O2SnSr (Pmmn) by PBEsol (remark: without LO-TO splitting) -> highest phonon wavenumber at q = 0 (without LO–TO splitting) 666 cm⁻¹
Nb3SSe7W (P3m1) by HSE06+D3(BJ) -> theoretical band gap Eg 0.00 eV